Computed values

crystal & case & method & remark & result \\
\hline
reaction Al(CH3CH(CH2)CH3)3* → Al(CH3CH(CH2)CH3)2* + CH3CH(CH2)CH3* on Al-terminated γ-TiAl(110) & - & harmonic transition-state theory on RPBE//rev-vdW-DF2 & the reactant is unbound in this method, so this means little & log10(k$_{f}$/s⁻¹) at 200 °C 12.5; log10(k$_{f}$/s⁻¹) at 300 °C 12.6; log10(k$_{f}$/s⁻¹) at 400 °C 12.6 \\
isolated neutral Si–Ti atom pair & lowest state identified, atoms colliding head-on, vs. initial relative kinetic energy & scalar-relativistic PBE0 & not checked against measurements & classical turning point at 1 eV 1.708 Å; classical turning point at 3 eV 1.607 Å; classical turning point at 10 eV 1.413 Å; classical turning point at 30 eV 1.178 Å; classical turning point at 100 eV 0.925 Å; classical turning point at 300 eV 0.670 Å \\